First-principles data

CdCl2I2Rb2 (space group Ama2, no. 40)
functional: r2SCAN+rVV10
electron DOS mass mde: 0.47 m0
effective density of states for electrons at T = 300 K: 8.1e+18 per cm³
energy offset of the second conduction band from the first: 0.89 eV
hole effective mass: 13 m0
density of states effective mass of holes: 12 m0
VB effective density of states at 300 K: 1e+21 per cm³